- Hf2CaBaO6 (#123), on the lattice of BaPbHf2O6: HSE06@PBE calculated VBM–CBM gap 5.42 eV
- OsSnO (Pmn21), +1.2% biaxial strain in the (001) plane: PBEsol calculated VBM–CBM gap 0.29 eV